When monoclinic C13H18BrNO2 [P21] is calculated with r2SCAN+rVV10, the electron effective mass m* is 15.00 mₑ.
We ran r²SCAN on orthorhombic Sc6Mg5Bi [Cmmm] and found that its shear modulus is 24.9 GPa, its Young's modulus of elasticity is 64.7 GPa, its lateral contraction ratio ν is 0.30, its calculated density is 3.58 g/cm^3, its inverse volume compressibility is 54.1 GPa and its universal anisotropy index (5G_V/GR + KV/KR − 6) is 8.6.
We ran r2SCAN+U on BaCoCr2O8 [C2/m] and found that its calculated density is 3.86 g/cm^3.
When tetragonal La2NiGa7 [P-4m2] is calculated with r²SCAN, the interband part of Im ε(ω) at a photon energy of 3 eV is 17 and the interband part of Im ε(ω) at a photon energy of 5 eV is 8.4.
When tetragonal SrPd2SbAs [P4/nmm] is calculated with r²SCAN, the N(EF) with SOC is 0.45 per eV per atom.
When tetragonal ordered Sr0.2Ca0.8Pd [P4/mmm] is calculated with r²SCAN, the product of resistivity and electron mean free path along the least favourable axis is 24.4 ×10⁻¹⁶ Ω m².
When In2S [P31m] is calculated with r2SCAN+rVV10 (remark: metallic, and in good metals electrons carry most of the heat), the bulk/shear modulus ratio is 2.21, the speed of longitudinal sound waves is 2.89 km/s, the transverse sound velocity is 1.54 km/s, the average sound velocity is 1.72 km/s, the Debye temperature is 175 K and the κ_min is 0.39 W m-1 K-1.
When triclinic CeB2O4Cl [P-1] is calculated with HSE06, the calculated smallest direct band-gap energy Eg,dir is 4.61 eV.
When rhombohedral Ag12Ga6Sn [R-3] is calculated with r²SCAN, the orbital-resolved DOS at EF for Ag 4d (eV⁻¹ per Ag atom) is 0.054, the orbital-resolved DOS at EF for Ga 4s (eV⁻¹ per Ga atom) is 0.10, the orbital-resolved DOS at EF for Ga 4p (eV⁻¹ per Ga atom) is 0.38, the orbital-resolved DOS at EF for Sn 5s (eV⁻¹ per Sn atom) is 0.11 and the orbital-resolved DOS at EF for Sn 5p (eV⁻¹ per Sn atom) is 0.49.
We ran r²SCAN on tetragonal Pd7SnSb2 [I4/mmm] and found that its heat of formation is -0.44 eV/atom.
When orthorhombic Zr2AtCl5 [Amm2] is calculated with r2SCAN+rVV10 shifted to the HSE06 gap, the n∞ is 3.20, the electronic contribution to the dielectric constant is 10.3, the double refraction at long wavelengths is 2.829, the Δn(589 nm) is 1.590, the energy at which direct absorption first reaches 1 per micrometre is 0.92 eV and the calculated onset energy in excess of the band gap Eg is 0.09 eV.
When Ba6Hf5S16 [I4/mmm] is calculated with r2SCAN+rVV10, the electron effective mass for density of states calculations is 0.65 mₑ, the effective density of states for electrons at room temperature is 1.3e+19 cm⁻³, the ΔE to next CB is 0.00 eV, the hole effective mass mh* is 1.5 mₑ, the hole density-of-states effective mass is 2.3 mₑ and the effective valence band density of states (300 K) is 8.5e+19 cm⁻³.
We ran r²SCAN on tetragonal SnRuSbO6 [P42nm] and found that its modulus of the Ru atomic spin moment with SO coupling is 0.64 Bohr magnetons.
When HfFe6Zn6 [Immm] is calculated with r²SCAN, the Bader partial charge averaged over Hf sites is 1.56 e, the Bader partial charge averaged over Fe sites is -0.13 e and the Bader partial charge averaged over Zn sites is -0.13 e.
When tetragonal FeRuAl2 [P4/mmm] is calculated with r²SCAN, the unscreened Drude plasma energy is 3.35 eV, the lowest bulk plasmon energy is 20.99 eV, the Q_LSP (−ε′/ε″) at 633 nm is 0.22, the percentage of solar radiation absorbed by an opaque slab is 41 %, the luminous transmittance T_lum for a 10 nm thin film is 27 % and the interband ε2 averaged over 800–2500 nm is 37.
When orthorhombic VPd5Au2 [Pbam] is calculated with r²SCAN, the product of resistivity and electron mean free path along the least favourable axis is 21.2 ×10⁻¹⁶ Ω m² and the current spin polarization is -15 %.
We ran r²SCAN on Ti2GeSi [Amm2] and found that its interband ε2 averaged over 800–2500 nm is 38.
We ran r²SCAN on monoclinic PbEuF7 [P21] and found that its electron effective mass along b is 22 mₑ.
When hexagonal Rb3Rh2H9 [P63/mmc] is calculated with r2SCAN shifted to the HSE06 gap, the energy at which direct absorption first reaches 1 per micrometre is 3.67 eV, the calculated onset energy in excess of the band gap Eg is 0.12 eV, the energy at which direct absorption first reaches 10 per micrometre is 5.12 eV, the α_direct at λ = 589 nm is 0.00 per μm and the ideal solar conversion efficiency of a 0.5 micron thick PV cell without phonon-assisted absorption is 0.6 %.
We ran r²SCAN on UO2(SeO4) [P21/c] and found that its K0 is 21 GPa.
We ran r²SCAN on tetragonal Fe3Ni [I4/mmm] and found that its nearest-neighbour Fe–Fe distance is 2.45 Å and its NN Fe–Ni separation is 2.45 Å.
We ran r²SCAN on orthorhombic Zr2Cu2Al [Cmmm] and found that its plasma frequency is 4.09 eV, its root-mean-square Fermi velocity is 3.91 ×10⁵ m/s, its ρ0 × λ is 12.2 ×10⁻¹⁶ Ω m², its lowest Drude plasma frequency is 3.49 eV, its maximum plasma energy ħω_p is 4.92 eV and its electrical resistivity times electron mean free path (ρ·λ) for transport along the best axis is 8.50 ×10⁻¹⁶ Ω m².
When Ir-193 Mossbauer data on orthorhombic YSc5Ir6 [Cmmm] is calculated with r²SCAN, the average Mössbauer isomer shift (IS) referenced to iridium metal is 1.14 mm/s.
We ran r²SCAN on tetragonal Sr3Mg2 [P4/mbm] and found that its Bader partial charge averaged over Sr sites is 1.02 e and its Bader partial charge averaged over Mg sites is -1.54 e.
We ran r²SCAN on Ni2Cu3Ga [Cmcm] and found that its CIELAB lightness L* is 82, its redness (a*) is 1, its CIELAB b* (+ yellow, − blue) is 4 and its C* is 4.
When C5H11N2O5P [P-1] is calculated with HSE06, the calculated smallest direct band-gap energy Eg,dir is 4.64 eV and the calculated Eg^SOC is 4.54 eV.
When tetragonal RhGeRuO6 [P42nm] is calculated with r²SCAN, the D(EF) is 0.18 per eV per atom.
We ran HSE06 on monoclinic K3CeBr6 [P21/c] and found that its magnitude of the largest Ce magnetic moment within atomic spheres is 0.99 Bohr magnetons.
When BaZn2Al4 [Cmmm] is calculated with r²SCAN, the volume-normalised absorption cross-section of a small spherical particle in water over 400–700 nm is 11 μm²/μm³ and the volume-normalised absorption cross-section of a small spherical particle in water over 700–1350 nm is 3.0 μm²/μm³.
When tetragonal Pt5CdSb [P4/mmm] is calculated with r²SCAN, the 5p orbital population per Sb atom (occupied states) is 3.2 and the antimony 5p band centre (filled states only, Fermi level at zero) is -4.68 eV.
We ran r2SCAN+rVV10 on monoclinic Ca(NH2SO3)2·4H2O [C2/c] and found that its electron effective mass at 4° from the c axis is 0.51 mₑ, its electron effective mass along b is 0.56 mₑ and its electron effective mass m* along a direction tilted 4° from the reciprocal axis a* is 0.59 mₑ.
We ran r²SCAN on rhombohedral La2Au6Al3 [R-3c] and found that its CIELAB lightness L* is 78, its redness (a*) is -1, its CIELAB b* (+ yellow, − blue) is 5 and its C* is 6.